DFT results

* 4H-SiC (P63mc), Rh on Si's site, 4H polytype, charge -2, spin 3/2, on the hexagonal site of Si, about C3v symmetry, nucleus: Si with 4 C at 1.83 to 1.90 Å, 3.08 Å from the atom with the most spin, mean of 3 alike: DD-PBE0 on HSE06 geometries net spin within the atom's Voronoi cell 0.038 electrons
* hexagonal MoTe₂, N at an interstitial site (Nᵢ): r2SCAN+rVV10 with HSE06 band edges (remark: a lower state may be missing; such peaks were too low in GaN) free-to-bound emission peak (radiative electron capture, initial q = +1) 0.63 eV
* α-cristobalite SiO₂(101) with a single-silanol density of 4.9 nm⁻², band of the O-H stretch of OH bonded to Si (one mode per cell) at the reacting site after the step O-H* + SiMe3(OEt) → O-SiMe2(OEt)* + CH4, 1.6 nm² surface cell: rev-vdW-DF2 (remark: the product may have lower forms) mean bond length ⟨r⟩ of the stretching bonds 0.974 angstrom
* the reaction H2O* → OH* + H* on Mo(321) precovered with 7.2 Cl per nm², 1.11 nm² cell: RPBE//rev-vdW-DF2 (remark: any barrier to entering the layer is left out) TS energy vs. gas-phase reactant 0.32 eV
* pristine (110) face of NiAl, ordered monolayer of the carboxylic acid C11H5F17O2 (R-COOH → RCOO* + ½ H2, R = 1H,1H,2H,2H-perfluorodecyl), grafting density 2.47 molecules/nm², 2 per simulation cell: r2SCAN+rVV10 on rev-vdW-DF2 geometries (remark: this kind of calculation missed its lab check; such changes were mostly too negative) work function shift relative to the uncoated surface -0.36 eV
* amorphous In-Zn-O with In:Zn = 1:2, Zn atom (bonded to 4 O at 1.83 to 2.07 Å), sample 6, generated by quenching, no defect introduced: HSE06 on r2SCAN geometries (remark: such values missed their lab check; a learned potential made the glass) C_Q(⁶⁷Zn) -29.8 MHz
* MoI₄* + H* → MoI₃* + HI* on Si-terminated Mo₃Si(110) with a H precoverage of 14.8 per nm², supercell area of 1.35 nm²: r2SCAN+rVV10//rev-vdW-DF2 (remark: the same calculation in rev-vdW-DF2 missed its lab check on clean surfaces' barriers; the layer rearranges into a higher form than its reference, and a lower one may exist; an adsorbed state may be short-lived; the barrier may be far too high, as the path may not begin at the reactant's lowest pose; only an estimate, as no saddle converged) Ea relative to separately adsorbed reactants 2.66 eV
* a shorted capacitor of polar (Pca21) Hf0.5Zr0.5O2 (001) between Ti-ended TiN(111) electrodes, 8 cation planes thick, ordered alloy, rock-salt TiN strained to fit the film, abrupt single-domain model, polarization counted from cubic fluorite, with W in place of the metal of the electrode's first plane at its top interface, polarized toward the top interface: r2SCAN+rVV10 (remark: not checked against measurements) internal electric field along the film normal (positive along the polarization) 3.6 MV/cm
* amorphous Ga-Zn oxide (Ga:Zn = 5:1), O atom (of a hydroxyl; neighbours Ga at 1.95 Å (which has 4 O), Ga at 1.99 Å (5 O); H at 0.977 Å; 0.98 Å from the defect) at interstitial H (charge +1; as a hydroxyl; nearest metals Ga at 2.5 Å, Ga at 2.5 Å, Zn at 2.6 Å, Zn at 2.9 Å and Ga at 3.1 Å), 1 eV broadening, energy scale calibrated to ZnO's measured peak: LAK with a full core hole on r2SCAN geometries (remark: not checked against measurements; a learned potential made the glass) O K-edge XANES peak height (absolute cross section, peak 1 of 2) 1.34 Mb, oxygen K-edge photoabsorption cross section at peak 2 of 2 1.09 Mb
* unsupported 4-cation-layer slab model of the brookite TiO₂ (210) surface, indexing cell 9.2 Å × 5.4 Å × 5.1 Å, H₂O uptake of 7 per 73 Å² per side: LDA on r2SCAN+rVV10 geometries (remark: not checked against measurements; some molecules are loosely bound and turn easily; sensitive to the arrangement of H) absolute difference in E_vac between the top and bottom surfaces 0.02 eV
* CH3F adsorbed on Al/Ru-terminated RuAl(110): detailed balance with unit sticking on rev-vdW-DF2 (remark: this method missed its lab check on binding energies) log10(k_des/s⁻¹) at 200 °C 12.1, log10(k_des/s⁻¹) at 300 °C 12.4, log10(k_des/s⁻¹) at 400 °C 12.6
* CuAu-I GaAlAs₂, substitutional Pd on the Al site (Pd_{Al}), atomically ordered alloy: r2SCAN with HSE06 band edges zero-phonon line (ZPL) for electron capture at q = 0 0.96 eV, Franck-Condon shift dFC for capture of an electron by a center of charge 0 0.20 eV, mean phonon energy ħω for electron capture at q = 0 24 meV, lower bound to the Huang-Rhys S factor for electron capture at a centre in charge state 0 8.2, classical energy barrier to non-radiative electron capture by the defect in charge state 0 0.73 eV, 300 K emission peak width (FWHM) for capture of a CBM electron by the 0 charge state 0.25 eV